Simulation summary

Crystal & System & Functional & Remark & E_elec(RC) rel. to isolated reactants [kJ mol⁻¹] & TS electronic energy relative to free reactants (Ti-O bond breaking) [kJ mol⁻¹] & Electronic energy of the post-reactive complex measured from the reactants at infinite separation [kJ mol⁻¹] \\
\hline
the aqueous cleavage of the Ti-O bond of Ti(OH)3-OSi(OH)3 (a cluster model of a silicate of Ti) by acid hydrolysis with H3O⁺ & 3 further explicit waters, etchant at 1 mol/L, hydrolysis & ωB97M-V/SMD//B3LYP-D4 & this method missed its lab check; includes the metal's uptake of water; the metal may hold too few waters; forms with a further bridge, which can be much lower, were left out & -97.6 & -60.0 & -71.8 \\